Calculated properties

We ran DFT-r2SCAN on the (102) LaCu surface (space group Pnma) (remark: perhaps lowered by a distortion) and found that its surface energy is 0.95 J/m².

When InGeTe (space group R-3m) is calculated with DFT-r2SCAN, the shear modulus is 14 GPa and the Young's modulus is 34 GPa.